Simulation summary

Q: What does r²SCAN+rVV10 give for a regular Si-O bond near the interface of SiO2 on Si0.5Ge0.5(001) strained to Si (0.8 Å into the amorphous SiO2 from interface 1, total charge 0, reaction: among the atoms of Si-O + H2O, a step that breaks O-H and forms Si-O, Si-O and O-H) (remark: one path at one site in one model; a more direct path may be much lower; not checked against measurements)?
A: The transition-state energy relative to the isolated neutral site and gas-phase H2O is 1.67 eV.

Q: What does r²SCAN+rVV10 give for V_O defect in the interface region of a-La2O3 on a-SiO2 (1.2 Å into the amorphous SiO2 from interface 1, total charge 0, reaction: Si-Si + H2O → Si-OH + H-Si) (remark: one path at one site in one model; a route with other bond changes is lower; not checked against measurements)?
A: The transition-state energy relative to the isolated neutral site and gas-phase H2O is 1.17 eV.